BiCoCuSn in P3m1 by DFT-PBEsol -> electronic density of states near the Fermi level (within about 0.2 eV) 0.625 states/eV per atom, mean Fermi speed 4.929 10⁵ m/s, shear modulus (VRH average) 45.60 GPa, aggregate Young's modulus Y (VRH) 119.2 GPa, C11 154.9 GPa, C12 79.67 GPa
Pd4RhY5 in P4/mmm, (101) face, d_slab = 10.1 Å by r2SCAN+rVV10 -> electronic density of states near the Fermi level (within about 0.2 eV) 0.530 states/eV per atom
V4W3Mn in P4/mmm by SCAN+rVV10 -> electronic density of states near the Fermi level (within about 0.2 eV) 0.568 states/eV per atom
AgC2GaV4 in P-6m2, (11-20) face, d_slab = 7.2 Å by WC -> electronic density of states near the Fermi level (within about 0.2 eV) 0.828 states/eV per atom
In5Nb2 in P4/mbm, (100) face, d_slab = 15.0 Å by DFT (r2SCAN) -> electronic density of states near the Fermi level (within about 0.2 eV) 0.634 states/eV per atom
RhSn4 in I41/acd, (110) surface, 6.6 Å film by HSE03 -> electronic density of states near the Fermi level (within about 0.2 eV) 0.493 states/eV per atom
B4CaNb in P6/mmm, (11-20) face, d_slab = 4.6 Å by hybrid DFT (HSE06) (remark: doubtful) -> electronic density of states near the Fermi level (within about 0.2 eV) 0.198 states/eV per atom
FeGeTa in P63mc, (11-20) face, d_slab = 4.1 Å by hybrid DFT (HSE06) -> electronic density of states near the Fermi level (within about 0.2 eV) 0.331 states/eV per atom, degree of spin polarisation around E_F 23.99 %, largest on-site spin moment 3.158 Bohr magnetons
BaGa4Pd2Rh in R-3m by DFT (r2SCAN) -> electronic density of states near the Fermi level (within about 0.2 eV) 0.441 states/eV per atom
FeCo6Ga5 in Cmmm, (010) surface, 18.1 Å film by DFT-PBEsol (remark: doubtful) -> electronic density of states near the Fermi level (within about 0.2 eV) 0.529 states/eV per atom, degree of spin polarisation around E_F 5.82 %
vanadium monoboride (VB) in I41/amd, (110) face, d_slab = 6.3 Å by DFT (r2SCAN) -> electronic density of states near the Fermi level (within about 0.2 eV) 0.481 states/eV per atom
MoPd3 in I4/mmm, (100) face, d_slab = 5.7 Å by rev-vdW-DF2 -> electronic density of states near the Fermi level (within about 0.2 eV) 1.295 states/eV per atom
Ga2MoTi2 in P4/mbm, (101) face, d_slab = 12.1 Å by DFT (r2SCAN) -> electronic density of states near the Fermi level (within about 0.2 eV) 0.642 states/eV per atom
BaGa2Pd5 in Immm by HSEsol -> electronic density of states near the Fermi level (within about 0.2 eV) 0.234 states/eV per atom
Mg3CuAl3Ge2 in P-62m, (10-10) surface, 17.4 Å film by hybrid DFT (HSE06) -> electronic density of states near the Fermi level (within about 0.2 eV) 0.202 states/eV per atom
BiZr in P4/nmm, (110) face, d_slab = 11.2 Å by rMS-RPBEl -> electronic density of states near the Fermi level (within about 0.2 eV) 0.539 states/eV per atom
ZrPtPd2 in Cmcm, (001) surface, 9.2 Å film by SOGGA -> electronic density of states near the Fermi level (within about 0.2 eV) 0.335 states/eV per atom
SrZn, (001) thin film, around 12 Å in thickness by DFT (r2SCAN) -> electronic density of states near the Fermi level (within about 0.2 eV) 0.836 states/eV per atom
Ag2Al6Ga in C2/m, (100) face, d_slab = 12.7 Å by DFT-PBEsol -> electronic density of states near the Fermi level (within about 0.2 eV) 0.457 states/eV per atom
Au3Cu in R-3m, (11-20) surface, 8.5 Å film by hybrid DFT (HSE06) -> electronic density of states near the Fermi level (within about 0.2 eV) 0.245 states/eV per atom
Mg3WRh4 in I4/mmm, (100) surface, 4.3 Å film by hybrid DFT (HSE06) (remark: doubtful) -> electronic density of states near the Fermi level (within about 0.2 eV) 0.341 states/eV per atom
FePdNi4 in C2/m by OFR2 -> electronic density of states near the Fermi level (within about 0.2 eV) 0.840 states/eV per atom, degree of spin polarisation around E_F -65.14 %, largest on-site spin moment 2.940 Bohr magnetons
AgCu3 in R-3m, (11-20) face, d_slab = 4.0 Å by DFT-PBEsol -> electronic density of states near the Fermi level (within about 0.2 eV) 0.347 states/eV per atom
RhSc2Zn in P4/mmm, (110) face, d_slab = 4.6 Å by DFT-PBEsol -> electronic density of states near the Fermi level (within about 0.2 eV) 0.808 states/eV per atom